{"compound": "zinc-blende gallium monoarsenide", "space_group": "#216", "system": "N-vacancy pair (N(As)–Va(Ga)), charge -1, C3v symmetry, local vibrational mode: the 2nd highest of 2", "method": "DFT (r2SCAN)", "remark": "the ground state's spin is unsure; the cell may be too small", "harm. freq. [cm⁻¹]": 304, "harmonic vibrational frequency (64-site supercell, single k-point) [cm⁻¹]": 300, "localised-mode wavenumber in the harmonic approximation for ¹⁵N rather than ¹⁴N on the defect's N site [cm⁻¹]": 298}
{"compound": "Si in place of Hf at the 180° domain wall on (010) in polar orthorhombic (Pca21) HfO2", "system": "with the tetragonal pattern kept and the polar layers in register, at -2% biaxial strain across the polar axis, charge 0, defect at (0, 0, 0) of the non-polar parent's cell, one defect per 52 Å² of wall, wall moving with oxygen staying in its cation tetrahedron", "method": "PBEsol on r²SCAN+rVV10 geometries", "remark": "not checked against measurements; the wall slides freely from some places; a well on the path isn't counted", "highest overall energy barrier for domain-wall motion past the defect in the easier direction [eV]": 0.770, "overall activation energy for the domain wall to cross the defect, harder direction [eV]": 0.772}